{"compound": "gas-phase reaction Ru(EtCp)(dmpd) + C6H5OH → Ru(OC6H5)(EtCp) + Hdmpd", "system": "second reactant: a molecular model of a phenolic hydroxyl; surface modeled: an oxidised carbon mask, or a resist; Hdmpd: 2,4-dimethyl-1,3-pentadiene, dmpd: 2,4-dimethylpentadienyl", "method": "r2SCAN-D4//ωB97X-D3(BJ)", "remark": "not checked against measurements; the saddle lies below the separated products; part of the path wasn't followed, so the barrier may be higher", "activation enthalpy at 298 K (from separated reactants, singlet path) [kJ/mol]": 41.6}
{"compound": "Al/Sc-terminated L12 Al3Sc(210) with a flat, clean surface", "system": "primitive surface cell", "method": "r2SCAN + Boltzmann transport", "remark": "this method missed its lab check on pure metals", "diffuseness 1 - p of electron scattering (share of drift momentum lost, 0 if specular)": 0.634, "added resistivity times thickness per surface of a thick film (averaged over current directions) [μΩ cm nm]": 16.21, "added resistivity times thickness per surface of a thick film (current along [001]) [μΩ cm nm]": 13.34, "added resistivity times thickness per surface of a thick film (current along [1-20]) [μΩ cm nm]": 19.12, "diffuseness 1 - p of electron scattering (share of drift momentum lost, 0 if specular) (before relaxation)": 0.634, "added resistivity times thickness per surface of a thick film (if it were fully diffuse) [μΩ cm nm]": 25.58}
{"compound": "SiBCN (amorphous, 8 at% H, model formula Si28B24N54C8H10)", "system": "one HF molecule, lowest-energy site in one cell, centered 1.91 Å from the nearest atom of the pristine glass, shortest contact H–N 1.51 Å", "method": "rev-vdW-DF2 on r2SCAN+rVV10 geometries", "remark": "not checked against measurements; the glass is a bond-switching model; for the intact gas, which may also react with the glass", "solution energy (from the free gas, negative if bound) [eV]": -0.70}
{"compound": "gaseous Si(nPr)F3⁺", "system": "doublet, cation of: trifluoro(propyl)silane", "method": "ωB97X-D3(BJ)", "Si-C distance (center to ligand) [Å]": 1.999, "Si-F distance (center to ligand) [Å]": 1.553, "smallest C-Si-F angle [degrees]": 103, "largest C-Si-F angle [degrees]": 106, "F-Si-F angle [degrees]": 114}
{"compound": "SiO2(101) (α-cristobalite, single SiOH: 4.9 nm⁻²)", "system": "O atom (in C6H21HfN3O4Ta; bonded to Ta and Hf) of the adsorbed product of the step Ta-O-H* + Hf(NMe2)4 → Ta-O-Hf(NMe2)3* + HNMe2 (earlier: TaCl5 binds at O-H and loses Cl as HCl, then H2O replaces the grafted group's Cl with OH, releasing HCl (four times)), areal coverage of 0.61 per square nanometer", "method": "r2SCAN ΔSCF on r2SCAN+rVV10 geometries", "remark": "its lab check passed, but had no case like this; the product may have lower forms", "core-level O 1s binding energy (from the vacuum level of the adsorbate-free surface, calibrated to one measured line) [eV]": 536.33, "core-level O 1s binding-energy shift (relative to the substrate's own line) [eV]": -1.64, "initial-state part of the O 1s shift (relative to the substrate's own line) [eV]": -0.46, "final-state (screening) part of the O 1s shift (relative to the substrate's own line) [eV]": -1.18}
{"compound": "HCl-mediated In–Sb bond scission in the InSb model cluster In(OH)2(H2O)-SbH2 in water", "system": "pathway with the new ligand coordinating to the metal first, 3 additional explicit waters, preformed etchant complex at 1 mol/L", "method": "PBE0-D3(BJ)/SMD//B3LYP-D4", "remark": "this method missed its lab check; includes the metal's uptake of water; the metal may hold too few waters", "Gibbs energy of the reactant complex relative to the separated reactants (25 °C) [kJ/mol]": -54.4, "Gibbs energy of the first transition state relative to the separated reactants (In-Cl forms, 25 °C) [kJ/mol]": -38.0, "Gibbs energy of the first intermediate relative to the separated reactants (with the bond whole and a new group other than water on the metal, 25 °C) [kJ/mol]": -81.8, "Gibbs energy of the second transition state relative to the separated reactants (3 H transfers, 25 °C) [kJ/mol]": 46.5, "Gibbs energy of the second intermediate relative to the separated reactants (with the bond whole and a new group other than water on the metal, 25 °C) [kJ/mol]": 8.8, "Gibbs energy of the product complex relative to the separated reactants (25 °C) [kJ/mol]": 4.2}
{"compound": "La-doped monoclinic Hf0.5Zr0.5O2 (P21/c) with La on 6.25% of cation sites and charge-compensating vacancies on 1.56% of O sites", "system": "+3% biaxial strain relative to the polar phase's (111) plane, lowest-energy orientation for this phase, one Hf15Zr15La2O63 SQS cell", "method": "PBEsol", "remark": "not checked against measurements", "calculated band gap (counting any defect levels) [eV]": 3.55}
{"compound": "electron-impact cracking of IrI4 gas to IrI3⁺ + I + 2e⁻", "method": "CCSD(T)//ωB97X-D3(BJ)", "remark": "not checked against measurements; includes a large, rough spin-orbit shift; a ground state's spin is unsure", "thermochemical threshold energy at 0 K [eV]": 9.90}
{"compound": "Si(100)-(2×1):Cl with one Cl on each dimer atom", "system": "etch step (*Ge)2SiCl2 + HCl(g) → (*Ge)SiCl3 + *GeH (HCl breaking the Si-Ge back bond; once the site has reacted with 1 Cl2; Ge in place of three of the site's Si neighbours), A = 1.18 nm² per surface cell", "method": "transition-state theory on ωB97M-V//r2SCAN+rVV10", "remark": "r2SCAN+rVV10 missed its lab check on barriers; a lower path may exist; includes the strain of a crowded layer", "log10 of the rate of crossing the barrier in s⁻¹ (from the gas at 1 Torr, per free site, 25 °C)": -30.0, "log10 of the rate of crossing the barrier in s⁻¹ (from the gas at 1 Torr, per free site, 250 °C)": -16.2, "log10 of the rate of crossing the barrier in s⁻¹ (from the gas at 1 Torr, per free site, 600 °C)": -8.7, "log10 of the rate constant of crossing the barrier in s⁻¹ (from the adsorbed state, 25 °C)": -24.3, "log10 of the rate constant of crossing the barrier in s⁻¹ (from the adsorbed state, 250 °C)": -9.5}
{"compound": "oxidative reaction of CH3C(O)OOH with the Si–Si linkage of the silicon model cluster Si(OH)3–SiH3 in aqueous medium", "system": "with 3 extra water molecules treated explicitly, 1 mol L⁻¹ etchant, oxidation via a multistep mechanism", "method": "LC-ωPBE-D3(BJ)/SMD//B3LYP-D4", "remark": "this method missed its lab check", "Gibbs energy barrier at 25 °C (largest rise from the reactants or any minimum reached first) [kJ/mol]": 92.2, "log10 of the Eyring rate per bond in s⁻¹ (25 °C, 1 mol/L of etchant)": -3.4}
{"compound": "SiBr3I_ads → SiBr2I_ads + Br_ads on silicon-terminated tetragonal MoSi2(112)", "method": "harmonic transition-state theory on optB88-vdW//rev-vdW-DF2", "remark": "the same calculation in rev-vdW-DF2 missed its lab check on barriers", "log10 of the backward rate constant in s⁻¹ (300 °C, per site at unit coverages)": 1.5, "log10 of the reaction probability per collision from the gas (300 °C)": 0.0}
{"compound": "the gas-phase reaction GeCl3(NEtMe) → GeHCl3 + MeN=CHMe", "method": "transition-state theory on PBE0-D3(BJ)", "remark": "not checked against measurements", "log10 of the high-pressure rate constant in s⁻¹ (200 °C)": -16.2, "log10 of the high-pressure rate constant in s⁻¹ (300 °C)": -11.1, "log10 of the high-pressure rate constant in s⁻¹ (400 °C)": -7.5}
{"compound": "NH3(ads) on surface-fluorinated wurtzite-structure ZnO(10-10) with 11.9 F per 100 Å²", "system": "0.75 intact molecules per nm²", "method": "rev-vdW-DF2//r2SCAN+rVV10", "remark": "not checked against measurements; the surface is metastable, as it has a lower form; a bond of the surface opens", "adsorption energy (negative if bound) [eV]": -1.30}
{"compound": "H at the coincidence interface of Ru(0001) with Ti-terminated TiN(111)", "system": "most stable interstitial site, one solute atom per 1.01 nm², matched at 16:13 surface cells, rotated by 13.9°, TiN strained by 0.3% and 0.3%", "method": "r2SCAN", "remark": "not checked against measurements; an idealized interface, with no sites tried inside the TiN", "segregation energy from an interstitial site in bulk Ru (negative if bound) [eV]": -0.52}
{"compound": "hydroxylated alpha-Al2O3 (0001) carrying 15.3 × 10¹⁴ bridging OH/cm²", "system": "band of the O-H stretch of hydrogen-bonded OH bonded to two Al (the lower in wavenumber of 2 such; one mode per cell) at the reacting site after the step O-H* + O-MoF5* → (O)2MoF4* + HF (earlier: MoF6 binds at O-H and loses F as HF), A_cell = 1.4 nm²", "method": "r2SCAN+rVV10", "remark": "such values missed their lab check in r2SCAN+rVV10; the product may have lower forms; rough for a hydrogen-bonded group", "anharmonic wavenumber (Morse estimate) [cm-1]": 3371}
{"compound": "N on O's site in amorphous In-Ga-Zn oxide (In:Ga:Zn = 10:1:1)", "system": "at an O site originally bonded to In at 2.09 Å, In at 2.15 Å, In at 2.26 Å, In at 2.42 Å", "method": "DD-PBE0", "remark": "a learned potential made the glass; not checked against measurements, and a related check on crystals missed; a single hole may be bound too weakly; one site in one model; includes a lasting rearrangement of the glass", "transition level below conduction band (+1/0) [eV]": 0.45, "transition level above valence band (+1/0) [eV]": 2.27}